According to r2SCAN, AgMnVO4 in Pc has a maximum local moment m_max of 3.87 μB, a saturation magnetisation μ_0M_s of 0.00 T and an E(lowest non-FM order) − E(FM) of -14 meV per magnetic atom.